DFT results

| formula | space group | system | functional | smallest-magnitude principal value of the ¹⁷O hyperfine tensor [MHz] | intermediate-magnitude principal value of the ¹⁷O hyperfine tensor [MHz] | oxygen-17 hyperfine interaction tensor eigenvalue farthest from zero [MHz] | core contribution to the ¹⁷O Fermi contact term [MHz] |
|---|---|---|---|---|---|---|---|
| cubic Y2O3 | Ia-3 | F on O's site next to Ge on Y's site, charge -1, spin 1/2, on the Y site with 6 O at a mean 2.28 Å, about C1 symmetry, nucleus: O with 3 Y at 2.18 to 2.20 Å, 3.18 Å from the atom with the most spin | HSE06 | -8.46 | -8.59 | -16.5 | 2.00 |
| baddeleyite (zirconium oxide) | - | Co substitutional on Zr, charge -1, spin 2, about C1 symmetry, nucleus: O with 1 Co at 2.11 Å and 3 Zr at 2.15 to 2.27 Å, 2.11 Å from the atom with the most spin | HSE06 | -6.41 | -7.73 | -18.6 | 3.45 |
| monoclinic hafnium dioxide | P21/c | Ta substitutional on Hf next to an In substitutional on Hf, charge -1, spin 1/2, about C1 symmetry, nucleus: O with 1 Hf at 2.01 Å, 1 Ta at 2.01 Å and 1 In at 2.24 Å, 2.01 Å from the atom with the most spin | HSE06 | -0.90 | 7.49 | 8.05 | 0.31 |
| hafnium zirconate (HfZrO4) | Pc | Ti substitutional on Hf next to a F substitutional on O, polar orthorhombic phase, Hf and Zr in alternate (001) planes, charge -1, spin 1, on the O site with 2 Hf and 1 Zr at a mean 2.11 Å, about C1 symmetry, nucleus: O with 2 Zr at 2.11 to 2.18 Å, 1 Ti at 2.16 Å and 1 Hf at 2.17 Å, 2.16 Å from the atom with the most spin | HSE06 | 1.51 | 2.26 | 3.59 | 0.23 |
| alpha-aluminium oxide | R-3c | Cl substitutional on O next to a Ca substitutional on Al, charge +1, spin 1/2, about C1 symmetry, nucleus: O with 3 Al at 1.85 to 1.94 Å, 1 Ca at 2.09 Å and 1 O at 2.09 Å, 2.09 Å from the atom with the most spin | HSE06 | -13.6 | -14.2 | -217 | 56.1 |
| hafnium(IV) silicate (HfSiO4) | I41/amd | Si on the Hf site next to a B substitutional on Si, charge -2, spin 1/2, about Cs symmetry, nucleus: O with 1 Si at 1.63 Å and 2 Hf at 2.08 to 2.34 Å, 4.71 Å from the atom with the most spin | HSE06 | -7.23 | -7.33 | -10.4 | 0.62 |